compound, case, theory, remark, mean length of the stretching bonds [Å]
"hydroxylated α-Al2O3(0001), with 15.3 bridging OH per nm²", "band of the Ru-C stretch of C bonded to O and Ru (one mode per cell) at the reacting site after the step Ru(dmbd)(CO)3 → Ru(dmbd)(CO)2* + CO (dmbd = 2,3-dimethylbutadiene), 1.4 nm² cell", rev-vdW-DF2, the product may have lower forms, 1.886